Computed values

breaking of the Si-Ge bond in a cluster model of SiGe, SiH2F-GeH3, on reaction with HF in the aqueous phase, 3 additional explicit water molecules, 1 M etchant, associative mechanism | ωB97M-V/C-PCM//B3LYP-D4 (remark: this method missed its lab check; the change with temperature is unreliable; ωB97M-V's barriers for Ge and SiGe are far above those from measured etch rates) | log10(k_Eyring/s⁻¹) per bond at 80 °C with 1 mol/L etchant -0.7
hydrolysis of the Si–N bond in the silicon nitride cluster model Si(NH2)3-NHSiF3 by water in aqueous solution, model with 3 extra explicit waters, reacting associatively in pure water | r²SCAN-D4/SMD//B3LYP-D4 (remark: this method missed its lab check; the change with temperature is unreliable; probably overstates the barrier, as another protonated group would leave first; ωB97M-V's Si-N barriers are far below those from measured etch rates) | log10 of the reaction rate per bond in 1/s from the Eyring equation for pure water at 80 °C -0.9 | log10 of the reaction rate per bond in 1/s from the Eyring equation for pure water at 160 °C 1.4
F⁻-induced Si–O bond scission in Si(CH3)(OH)2–OSiH3 (low-k SiCOH cluster model) in aqueous solution, 3 additional explicit water molecules, 1 M etchant, associative mechanism | PBE0-D3(BJ)/SMD//B3LYP-D4 (remark: this method missed its lab check; the change with temperature is unreliable) | log10(k_Eyring/s⁻¹) per bond at 80 °C with 1 mol/L etchant 1.3
aqueous-phase hydrolytic Si–Cl bond scission facilitated by HF in the SiH2(SiH3)–Cl cluster representing a halogen-etched Si surface, 3 additional explicit water molecules, 1 M etchant, associative mechanism | LC-ωPBE-D3(BJ)/SMD//B3LYP-D4 (remark: this method missed its lab check; the change with temperature is unreliable; rough, as its top isn't a saddle) | log10(k_Eyring/s⁻¹) per bond at 80 °C with 1 mol/L etchant 6.4
aqueous cleavage of the B-O bond of B(OH)2-OSi(OH)3 (a cluster model of borosilicate glass) by HF with H3PO4, extra explicit H2O: 3, etchant: 1 mol/L, preassociated, mechanism: associative | r²SCAN-D4/SMD//B3LYP-D4 (remark: this method missed its lab check; the change with temperature is unreliable) | common logarithm of the transition-state theory (TST) rate per bond per second with 1 molar pre-associated etchant at 80 °C 5.1 | common logarithm of the transition-state theory (TST) rate per bond per second with 1 molar pre-associated etchant at 160 °C 4.4
the aqueous cleavage of the Si-Si bond of Si(OH)2-Si on an edge of a ten-atom cage cut from silicon and capped with H, as on a (100) face (a cluster model of silicon) by HF2⁻, 3 further explicit waters, etchant at 1 mol/L, associative path | ωB97M-V/C-PCM//B3LYP-D4 (remark: this method missed its lab check; the change with temperature is unreliable) | log10(k_Eyring/s⁻¹) per bond at 80 °C with 1 mol/L etchant 3.5
Ge–H oxidation in Ge(SiH3)2(OH)–H (SiGe cluster model) by H2O2(aq), one-step oxidation, [etchant] = 1 M, 3 extra explicit H2O | r²SCAN-D4/SMD//B3LYP-D4 (remark: this method missed its lab check; the change with temperature is unreliable; B3LYP-D4 and ωB97M-V disagree, so the saddle may be misplaced; ωB97M-V's barriers for Ge and SiGe are far above those from measured etch rates) | log10(k_Eyring/s⁻¹) per bond at 80 °C with 1 mol/L etchant 0.0
aqueous cleavage of the Si-O bond of Si(CH3)3-OSiH3 (a cluster model of a low-k organosilicate) by H2O2 (keeping its O-O bond), 3 additional explicit water molecules, 1 M etchant, associative mechanism | PBE0-D3(BJ)/SMD//B3LYP-D4 (remark: this method missed its lab check; the change with temperature is unreliable) | log10(k_Eyring/s⁻¹) per bond at 80 °C with 1 mol/L etchant -9.0
breaking of the In-P bond in a cluster model of InP, InCl2(H2O)-PH2, on reaction with HBr in the aqueous phase, pathway with the new ligand coordinating to the metal first, 3 additional explicit waters, preformed etchant complex at 1 mol/L | ωB97M-V/C-PCM//B3LYP-D4 (remark: this method missed its lab check; the change with temperature is unreliable; the metal has fewer neighbors than in many solids, so may react far more easily than its film; the metal may hold too few waters; ωB97M-V's barriers on metals are below measured ones) | common logarithm of the transition-state theory (TST) rate per bond per second with 1 molar pre-associated etchant at 80 °C 6.4
H3O⁺-assisted hydrolytic Si–C bond rupture in aqueous medium (Si(OH)3-CH2SiH3 cluster for SiC or SiCO), with 3 extra water molecules treated explicitly, 1 mol L⁻¹ etchant, via a dissociative pathway | DLPNO-CCSD(T)/CBS//B3LYP-D4 plus ωB97M-V/SMD solvation (remark: this method missed its lab check; the change with temperature is unreliable; probably too high, as the hydronium must stay beside the bond) | log10(k_Eyring/s⁻¹) per bond at 80 °C with 1 mol/L etchant -14.1 | log10(k_Eyring/s⁻¹) per bond at 160 °C with 1 mol/L etchant -11.0
aqueous cleavage of the Si-O bond of Si(CH3)3-OSi(OH)3 (a cluster model of a silylated oxide or low-k film) by water (helped by H2SO4), 3 more waters included explicitly, 1 mol dm⁻³ etchant with its components already associated, proceeds directly with no adduct | ωB97M-V/C-PCM//B3LYP-D4 (remark: this method missed its lab check; the change with temperature is unreliable) | common logarithm of the transition-state theory (TST) rate per bond per second with 1 molar pre-associated etchant at 80 °C -0.2 | common logarithm of the transition-state theory (TST) rate per bond per second with 1 molar pre-associated etchant at 160 °C 0.5
aqueous cleavage of the Si-Si bond of SiH3-SiH3 (a cluster model of silicon) by HF with acetic acid, 3 more waters included explicitly, 1 mol dm⁻³ etchant with its components already associated, proceeds directly with no adduct | LC-ωPBE-D3(BJ)/SMD//B3LYP-D4 (remark: this method missed its lab check; the change with temperature is unreliable) | common logarithm of the transition-state theory (TST) rate per bond per second with 1 molar pre-associated etchant at 80 °C -5.8